[a dielectric-dependent hybrid + spin-orbit coupling] β-Ga2O3/β-Al1.25In0.25Ga0.5O3 heterojunction on a (010) β-Ga2O3 substrate: conduction-band edge of β-Al1.25In0.25Ga0.5O3 above that of β-Ga2O3 = 0.751 eV, computed band gap of β-Ga2O3 = 5.04 eV, computed band gap of β-Al1.25In0.25Ga0.5O3 = 5.92 eV
[r²SCAN] high tridymite (silicon dioxide), (10-11) facet (remark: may be polar): E_surf = 1.2 J m⁻² [observed: SiO2 (quartz, P3121): surface energy = 0.5 J/m² (single crystal, (10-11) face)]
[r²SCAN+rVV10] cubic ScS(100) covered by β-W(100): ideal work of separation = 3.31 J m⁻², shortest interatomic distance across the interface = 2.45 Å, Φ(W) − Φ(ScS) = 2.13 eV
[r²SCAN+rVV10 with HSE06 band edges] tetragonal CuAlSe2(110) on a tetragonal AlInP2(100) [zincblende (110)] substrate: valence-band edge of CuAlSe2 above that of AlInP2 = -0.110 eV, conduction-band edge of CuAlSe2 above that of AlInP2 = 0.0132 eV
[r²SCAN+rVV10 with HSE06 band edges] orthorhombic Ca2SnO4(010) on an orthorhombic Zn2SnO4(001) [spinel (100)] substrate: valence-band edge of Ca2SnO4 above that of Zn2SnO4 = -1.26 eV, conduction-band edge of Ca2SnO4 above that of Zn2SnO4 = 0.397 eV
[r²SCAN] CsPaN2 (I-42d): density = 6.39 g/cm³, cohesion energy = 5.19 eV atom⁻¹
[r²SCAN+rVV10 with HSE06 band edges] hexagonal CdSe(0001)A on a rhombohedral Bi2Te2Se(0001) substrate: valence-band edge of CdSe above that of Bi2Te2Se = 0.117 eV, conduction-band edge of CdSe above that of Bi2Te2Se = 1.28 eV
[r²SCAN+rVV10 with HSE06 band edges] cubic LiBr(100) on a cubic MgSe(100) substrate, lattice match 2: valence-band edge of LiBr above that of MgSe = -1.65 eV, conduction-band edge of LiBr above that of MgSe = 1.94 eV
[r²SCAN+rVV10] Pmmn RuB2(001) on P42/mnm SnO2(110), fit 4 (remark: this method failed a lab check: work of separation): ideal work of separation = 2.07 J m⁻²
[r²SCAN+rVV10] Fm-3m Pt(110) on F-43m GaN(110): shortest interatomic distance across the interface = 2.10 Å, interfacial dipole shift = 0.572 eV
[HSE06 + spin-orbit coupling] In0.75Ga0.25As0.5625P0.4375/In0.5Al0.5As0.3125P0.6875 on InP(001): valence-band edge of In0.75Ga0.25As0.5625P0.4375 above that of In0.5Al0.5As0.3125P0.6875 = 0.275 eV, computed band gap of In0.75Ga0.25As0.5625P0.4375 = 0.894 eV
[r²SCAN+rVV10] PbFCl-type BaHCl(001) covered by fcc Cu(111): shortest interatomic distance across the interface = 2.49 Å, interfacial dipole shift = 0.969 eV
[HSE] InSeS (P21/c): computed direct gap E_g^dir = 2.41 eV, computed band-gap energy (incl. SOC) = 2.08 eV
[r²SCAN+rVV10] cubic BaO(100) covered by cubic Co2MnSi(110) (remark: this method failed a lab check: work of separation): ideal work of separation = 0.929 J m⁻²
[r²SCAN+rVV10 with HSE06 band edges] Ibam SiSe2(110) on P4/nmm Bi2OS2(001): valence-band edge of SiSe2 above that of Bi2OS2 = -0.741 eV, conduction-band edge of SiSe2 above that of Bi2OS2 = 0.976 eV
[r²SCAN+rVV10] Fd-3m Si(111) on C2221 Y3TaO7(110): ideal work of separation = 2.15 J m⁻², shortest interatomic distance across the interface = 1.68 Å, interfacial dipole shift = 1.33 eV
[r²SCAN] Sc3MgO (Pm-3m), partner: Mg(0001): adhesion work on the Mg(0001) surface (r2SCAN meta-GGA) = 1.97 J m⁻², ratio of work of adhesion to work of cohesion for the interface with Mg(0001) (DFT-r2SCAN) = 1.61
[r²SCAN] Ho4Pt9Al24 (P-1): exothermicity of the reaction with Mg(s) = 0.00 eV per Mg atom, first-step mass gain due to Mg uptake = 0.0 %
[r²SCAN+rVV10] Amm2 KNbO3(010) on P21/c LaTaO4(100): ideal work of separation = 1.09 J m⁻², shortest interatomic distance across the interface = 2.49 Å, interfacial dipole shift = -0.0931 eV
[r²SCAN+rVV10] Ir(001)–Ca-ended CaSnO3(010) (orthorhombic perovskite structure) interface (remark: this method failed a lab check: a work of adhesion's change between two substrates): ideal work of separation = 1.36 J m⁻², work of adhesion (capped at twice the metal surface energy) = 1.36 J m⁻², contact angle = 128 °
[HSE06 + spin-orbit coupling] In0.5625Ga0.4375As0.0625Sb0.9375/AlSb heterojunction on a (001) In0.125Al0.875Sb substrate: conduction-band edge of AlSb above that of In0.5625Ga0.4375As0.0625Sb0.9375 = 0.774 eV, valence-band edge of In0.5625Ga0.4375As0.0625Sb0.9375 above that of AlSb = 0.499 eV, computed band gap of In0.5625Ga0.4375As0.0625Sb0.9375 = 0.190 eV, computed band gap of AlSb = 1.46 eV
[r²SCAN+rVV10] cubic GaP(100) covered by rock-salt LiF(100): ideal work of separation = 0.388 J m⁻², shortest interatomic distance across the interface = 2.19 Å, interfacial dipole shift = -1.46 eV
[r²SCAN+rVV10 with HSE06 band edges] fcc Au(110) contact on cubic CsCl(110) (remark: this method failed a lab check: a barrier's change between two metals on one substrate): n-type Schottky barrier height = 3.27 eV, p-type Schottky barrier height = 3.32 eV
[r²SCAN+rVV10 with HSE06 band edges] trigonal La2O2S(01-11) on an orthorhombic YCuS2(100) substrate: valence-band edge of La2O2S above that of YCuS2 = -1.25 eV, conduction-band edge of La2O2S above that of YCuS2 = 0.178 eV
[r²SCAN+rVV10 with HSE06 band edges] SnS/SnSe vdW heterojunction: conduction-band edge of SnS above that of SnSe = 0.196 eV
[HSE06 with r²SCAN's spin-orbit shift] MoTeS/MoSSe vdW heterojunction: computed band gap of MoSSe = 1.94 eV, computed band gap of MoTeS = 1.49 eV
[r²SCAN+rVV10 with HSE06 band edges] Cmcm CaAg(010) on Fm-3m LiF(100) (remark: this method failed a lab check: a barrier's change between two metals on one substrate): n-type Schottky barrier height = 3.74 eV, p-type Schottky barrier height = 8.10 eV
[r²SCAN+rVV10 with HSE06 band edges] B1 KI(110) on a hexagonal SrCuAs(10-12) substrate, lattice match 2: valence-band edge of KI above that of SrCuAs = -3.73 eV, conduction-band edge of KI above that of SrCuAs = 0.456 eV
[HSE06 + spin-orbit coupling] GaAsSb (Sb content 43.75%)/AlAs heterojunction on a (001) GaAs substrate: conduction-band edge of AlAs above that of GaAs0.5625Sb0.4375 = -0.0893 eV, valence-band edge of GaAs0.5625Sb0.4375 above that of AlAs = 1.20 eV, computed band gap of GaAs0.5625Sb0.4375 = 0.866 eV, computed band gap of AlAs = 1.97 eV
[r²SCAN+rVV10] cubic TaIr3(110) covered by fcc Rh(110), lattice match 3: ideal work of separation = 6.85 J m⁻², shortest interatomic distance across the interface = 2.68 Å, Φ(Rh) − Φ(TaIr3) = 0.472 eV
[r²SCAN+rVV10 with HSE06 band edges] monolayer WSi2N4 on Au(110) (remark: this method failed a lab check: a barrier's change between two contacts, against spectra): n-type Schottky barrier height = 1.30 eV, p-type Schottky barrier height = 1.39 eV
[r²SCAN+rVV10] rhombohedral RbDyO2(10-14) covered by B1 KI(110), lattice match 2: ideal work of separation = 0.294 J m⁻², shortest interatomic distance across the interface = 2.72 Å, interfacial dipole shift = 0.625 eV